We ran RPBE on the C11b MoSi2 (112)[1-10] symmetric tilt GB with Al on Mo sites (solute concentration per unit boundary area: 1.22 nm⁻²) (remark: not checked against measurements) and found that its most-stable-site segregation energy, bulk MoSi2 same-site reference, negative when bound is -1.13 eV.